First-principles data

SrZrN2 in R-3m, #166 by r2SCAN shifted to the HSE06 gap → refractive index at long wavelengths 2.84, electronic permittivity 8.07, refractive index at 589 nm 3.30, birefringence at long wavelengths 0.100, birefringence at 589 nm 0.165, onset of direct absorption at 1 per μm 1.73 eV